DFT results

near-interface V_O, monoclinic HfO2(001) on amorphous SiO2, 2.6 Å into the monoclinic HfO2 from interface 2, at a site bonded to 4 Hf by hybrid DFT (HSE06) (remark: one site in one model; this method missed its lab check) => vertical level above valence band of monoclinic HfO2 (charge +1 to 0) 5.14 eV, relaxation energy after the vertical transition (charge +1 to 0) 1.11 eV, vertical level above valence band of monoclinic HfO2 (charge 0 to +1) 2.88 eV, relaxation energy after the vertical transition (charge 0 to +1) 1.15 eV, mass-weighted displacement ΔQ between the charge states (+1/0) 4.2 amu^½ Å